Computed values

Calculations on Rb3ClBr2 [P-3m1] (on the lattice of Cs3ClBr2) with r2SCAN meta-GGA (remark: without LO-TO splitting) yield a highest phonon wavenumber at q = 0 (without LO–TO splitting) of 110 cm^-1.